Simulation summary

| formula | case | functional | remark | mean sulfur-molybdenum bond length to the surface [Å] | mean net Bader charge of the largest adsorbed fragment per molecule [e] | difference in cell dipole moment, inhibited minus uninhibited surface (positive if its positive end points outward) [e Å] |
|---|---|---|---|---|---|---|
| bare Mo(110) surface | inhibitor layer of methanethiol (bound by MeSH → CH3S* + ½ H2), 1.54 nm² slab cell, inhibitor loading 0.7 molecules/nm² | r2SCAN+rVV10 | its electronic state is in doubt | 2.43 | -0.58 | 0.41 |